DFT results

BaW$_{2}$O$_{6}$ (C2/m) (at 300 K) was studied in r2SCAN+U, where its a-axis κ$_{ph}$ within one 100 nm crystallite equals 3.3 W/m·K, its intragranular κ$_{lat}$ along the b axis (grain size 100 nm) equals 3.7 W/m·K and its lattice contribution to the thermal conductivity along c within one grain of size 100 nm equals 1.7 W/m·K. Within r2SCAN+U, Mn$_{2}$NbO$_{3}$(PO$_{4}$) (Cm) (at 300 K) is found to have an a-axis κ$_{ph}$ within one 100 nm crystallite of 2.3 W/m·K, an intragranular κ$_{lat}$ along the b axis (grain size 100 nm) of 1.8 W/m·K and a lattice contribution to the thermal conductivity along c within one grain of size 100 nm of 2.1 W/m·K. Within r2SCAN+U, FeAs3O9 (Cc) (at 300 K) is found to have an a-axis κ$_{ph}$ within one 100 nm crystallite of 1.9 W/m·K, an intragranular κ$_{lat}$ along the b axis (grain size 100 nm) of 1.7 W/m·K and a lattice contribution to the thermal conductivity along c within one grain of size 100 nm of 1.6 W/m·K. K$_{2}$EuF$_{6}$ (Immm) (at 300 K) was studied in r²SCAN, where its a-axis κ$_{ph}$ within one 100 nm crystallite equals 2.6 W/m·K, its intragranular κ$_{lat}$ along the b axis (grain size 100 nm) equals 1.4 W/m·K and its lattice contribution to the thermal conductivity along c within one grain of size 100 nm equals 1.1 W/m·K.